First-principles data

We ran r2SCAN+DMFT at 600 K, paramagnetic on Sr2IrO5 [P21/c] (double counting: following, kelvin: 600) and found that its charge gap of the paramagnetic DMFT solution is 0.0 eV, its largest persistent on-site moment along one axis in the paramagnetic DMFT solution is 1.82 μ_B and its maximum instantaneous local moment along a single axis (DMFT) is 2.25 μ_B.

We ran r²SCAN on hexagonal AsC5Cr2Ti4 [P63/mmc] and found that its density ρ is 5.53 g/cc, its energy relative to competing phases is 12 meV atom⁻¹, its cohesion energy is 6.26 eV per atom and its DOS at the Fermi level is 0.17 per eV per atom.

When orthorhombic Co2Ge5Mn3 [Cmmm] is calculated with r²SCAN, the atomic volume is 14.7 Å^3/atom.

We ran r2SCAN+U on hexagonal CoFe3O12Sc3Sn [P63mc] and found that its heat of formation is -2.50 eV per atom.

We ran r²SCAN on the (10-1) facet of monoclinic N2WZr [P21/m] and found that its work function Φ is 2.75 eV.

We ran r2SCAN+U on rhombohedral Ac2AlFeO6 [R32] and found that its density ρ is 8.70 g/cc and its energy relative to competing phases is 10 meV atom⁻¹.

When hexagonal CuLu2MnO5 [P-6m2] is calculated with r2SCAN+U, the heat of formation is -2.79 eV per atom.

When monoclinic Ba5C2F2 [C2/m] is calculated with r²SCAN (remark: the magnetic order is undecided), the net magnetization is 0.00 μ_B/atom.

When monoclinic MoO5W [P21] is calculated with r2SCAN+rVV10, the density ρ is 7.40 g/cc, the energy relative to competing phases is 20 meV atom⁻¹, the cohesion energy is 6.33 eV per atom and the DOS at the Fermi level is 0.11 per eV per atom.

We ran r²SCAN on tetragonal Al5MgNi [I4/mmm] and found that its net magnetization is 0.00 μ_B/atom.

When hexagonal NNaSn [P63mc] is calculated with r²SCAN, the modulus of rigidity is 36 GPa and the E is 91 GPa.

We ran r2SCAN+U+rVV10 on tetragonal molybdenum oxydibromide [P42/mcm] and found that its bulk elastic modulus is 38 GPa.

We ran r²SCAN on tetragonal Al5Mn8V11 [P4/mmm] and found that its maximum local moment m_max is 3.20 μ_B, its μ_0M_s is 0.43 T and its abs((N_↑ − N_↓)/(N_↑ + N_↓)) at E_F is 11 %.

When orthorhombic Be2MnO3 [Pna21] is calculated with r2SCAN+U, the maximum local moment m_max is 3.99 μ_B, the μ_0M_s is 0.00 T and the magnetic energy difference ΔE = E_other − E_FM (lowest-energy other order) is -102 meV per magnetic atom.

Measurements on Li2O (Fm-3m) find a cohesive energy of 275.99 kcal/mol (single crystal, 0 K). When antifluorite lithium oxide is calculated with diffusion Monte Carlo on cohesion (with LDA's fixed nodes), the atomisation energy per atom calculated with diffusion QMC is 4.03 eV per atom.

We ran r²SCAN on LuCo [I41/amd] and found that its net magnetization is 0.00 μ_B/atom.